First-principles data

[r²SCAN+rVV10] Ru₅CoAl₆ (Cmmm, no. 65) (remark: doubtful: it includes the strain energy of another functional's geometry): energy of formation = -0.7 eV/atom
[HSE06] Ca₃Ag₆SnSi₅ (Fmm2, no. 42): energy of formation = -0.2 eV/atom
[r2SCAN] Rh₂Co₃ (R3̄m, no. 166): energy of formation = 0.0 eV/atom
[LDA] Co₄Pt₅Zn (P4/mmm, no. 123): energy of formation = -0.1 eV/atom
[r2SCAN] Sc4Ru3Si (P4/mmm): energy of formation = -0.7 eV/atom
[BLYP] Ir₅InAl₄ (P4/mmm, no. 123) (remark: doubtful: it includes the strain energy of another functional's geometry): energy of formation = -0.8 eV/atom
[rVV10] TiMoSeTe₃ (C2/m, no. 12), atomically thin sheet, thickness 1 layer: energy of formation = -0.3 eV/atom
[r2SCAN] MgZr₃Pt₂PdAl₂ (Amm2, no. 38): energy of formation = -0.9 eV/atom
[rSCAN] ullmannite-type IrSbSe (P2₁3, no. 198) (remark: doubtful: it includes the strain energy of another functional's geometry): energy of formation = -0.5 eV/atom
[MACE-MPA-0+D3(BJ) (machine-learned potential)] Rb6Tl3AsP2 (C2): energy of formation = -0.2 eV/atom
[MACE-MPA-0 (machine-learned potential)] RbSb₂ (C2/m, no. 12): energy of formation = -0.3 eV/atom
[HSE06] FeCuO₃ (R3̄, no. 148) (remark: not the ground state; doubtful: it includes the strain energy of another functional's geometry): energy of formation = -0.8 eV/atom